Simulation summary

- monoclinic Hf2 S3 Se3 Zr1 [Cm, monoclinic]: DFT-r2SCAN (remark: doubtful: it includes the strain energy of another functional's geometry) energy relative to the composition-weighted average of ZrHf2Se6 and ZrHf2S6 in their P-31m forms 1.114 meV/atom